Formula & Case & Method & Remark & Result \\
\hline
gas-phase protolysis Pt(CH3)Cp(OH)2 + H2O → PtCp(OH)3 + CH4 & - & ωB97X-D3(BJ) & - & new Pt–O bond length in the first product 1.97 angstrom; Mayer bond order of the new Pt-O bond in the first product 0.83; partial atomic charge (Hirshfeld) on Pt in product 1 0.65 e; r_H–C (new bond in product 2) 1.10 angstrom; H–C Mayer bond order in the second product (new bond) 1.00 \\
gas-phase proton-transfer reaction PtF$_6$ + CH$_3$OH → Pt(CH$_3$O)F$_5$ + HF & - & ωB97X-D3(BJ) & a species has a lower, rearranged form & new Pt–O bond length in the first product 1.99 angstrom; Mayer bond order of the new Pt-O bond in the first product 0.63; partial atomic charge (Hirshfeld) on Pt in product 1 0.91 e \\
intermediate of the gas-phase silylation Pt(acac)2 + SiHCl3 → Pt(SiCl3)(acac) + Hacac & singlet, whose only reacting bonds are the old Pt-O and the new Pt-Si; Hacac: acetylacetone (enol), acac: acetylacetonate & ωB97X-D3(BJ) & - & Pt-O internuclear distance for the bond broken in going from reactants to products 1.99 angstrom; Pt-O MBO (bond broken on reaction) 0.94; H-Si internuclear distance for the bond broken in going from reactants to products 2.55 angstrom; H-Si MBO (bond broken on reaction) 0.08; Pt-Si bond distance (bond that forms during the reaction) 2.27 angstrom; bond order (Mayer) of the Pt–Si bond formed on going from reactants to products 1.01 \\
intermediate of the gas-phase ligand exchange Pt(acac)2 + Al(CH3)2Cl → Pt(acac)Cl + Al(acac)(CH3)2 & singlet, with both the old and the new bonds; acac: acetylacetonate & ωB97X-D3(BJ) & - & Pt-O internuclear distance for the bond broken in going from reactants to products 2.01 angstrom; Pt-O MBO (bond broken on reaction) 0.49; Al-Cl internuclear distance for the bond broken in going from reactants to products 2.36 angstrom; Al-Cl MBO (bond broken on reaction) 0.59; Pt-Cl bond distance (bond that forms during the reaction) 2.30 angstrom; bond order (Mayer) of the Pt–Cl bond formed on going from reactants to products 0.62 \\